| compound | case | functional | remark | core-level W 4f7/2 binding-energy shift (relative to W bonded to 4 N in gaseous W(NtBu)2(NMe2)2) [eV] |
|---|---|---|---|---|
| silanol-terminated SiO$_{2}$ (α-cristobalite, (101) face) with 4.9 single ≡Si–OH sites per nm² | W atom (in C10H24N3O3W; bonded to 3 N, and to O of the surface) of the adsorbed product of the step O-W(NtBu)2(NMe2)* + O3 → O-W(NtBu)2(NMeCH2-OOOH)* (earlier: W(NtBu)2(NMe2)2 binds at O-H and loses NMe2 as HNMe2), adsorbed at an areal density of 0.61/nm² | PBEsol ΔSCF on r²SCAN+rVV10 geometries | not checked against measurements; the product may have lower forms; less sure for a transition metal in a compound | 1.11 |